Calculated properties

HSE predicts that trigonal SrLaAg$_2$Ge$_2$ (strontium lanthanum silver germanide) [P$\bar{3}$m1, trigonal] (remark: doubtful: it relaxed to a cell whose proportions differ from the given one's by over 8%) has a formation energy of -0.58 eV per atom. PET-OMAD-S (machine-learned potential) predicts that monoclinic Cd$_4$SeTe$_3$ [Pm, monoclinic] (-1.5% biaxial (001) strain at constant perpendicular cell length) has a lowest optical phonon at the zone centre (negative if imaginary) of 20.79 cm⁻¹. r²SCAN gives orthorhombic TiNiGe (titanium nickel germanide) [Pnma, orthorhombic] ((001) plane strained biaxially by -1.5%) a volume of 13.5 Å³ per atom. r²SCAN gives chalcopyrite silver aluminium telluride ((110) plane strained biaxially by -1.6%) a lattice constant a of 6.373 Å, a lattice constant c of 11.90 Å, a density of 5.361 g/cm³, a mean distance to the nearest neighbour of 2.656 Å, a shortest distance from Al to its first shell of neighbours of 2.616 Å and a longest distance from Al to its first shell of neighbours of 2.627 Å. Experiment gives unstrained AgAlTe2 (chalcopyrite, I-42d) a = 6.29, c = 11.83 Å.